First-principles data

When Co(PF₃)₄/CoSi₂(111) (Si-terminated, Si precoverage 6.1 nm⁻²) (periodic surface cell of 1.49 square nanometres) is calculated with rev-vdW-DF2 (remark: the surface itself rearranges), the shortest bond from adsorbate Co to surface Si is 2.42 Å, the longest Co-P bond length within the adsorbate is 2.09 Å and the longest F-P bond length within the adsorbate is 1.59 Å.